| compound | space group | case | functional | remark | substitutional energy [eV] |
|---|---|---|---|---|---|
| triclinic SiO₂ | P1 | C-on-O substitution (CO) (site 3 of 8), 1 in 32 | r²SCAN | doubtful: it includes the strain energy of another functional's geometry | 7.93 |
| orthorhombic HgAgSBr | Pmma | Te-on-S substitution (TeS), 1 in 8 | PBEsol | - | 0.28 |